DFT results

- ordered Rb0.5K0.5Br (space group P4/mmm): PBE0@PBE computed bandgap 5.77 eV
- monoclinic HfO$_8$Ta$_2$Zr (space group Pm), neutral Ta vacancy (V$_\text{Ta}$) (site 1 of 2), supercell size: 24 atoms, reference: pure elements: r2SCAN E$_f$ 2.29 eV
- (110)-oriented B2 CoFe surface, t$_{film}$ = 5.9 Å: PBEsol mean NN distance 2.389 Å, height difference between the highest and lowest nuclei in the film 3.988 Å, shortest interatomic distance 2.349 Å
- (100)-oriented orthorhombic zinc silicon nitride surface, t$_{film}$ = 10.6 Å: PBE+D3(BJ) (remark: doubtful: it includes the strain energy of another functional's geometry) surface energy 2.48 J m-2